Simulation summary

Er3InN (Pm-3m)
functional: DFT-PBEsol
density ρ: 9.723 g/cm^3
mean NN distance: 2.576 Å
length of lattice vector a: 4.758 Å
⟨d⟩ from the N site to its 6 NNs: 2.379 Å
measured: a = 4.737 Å (cubic)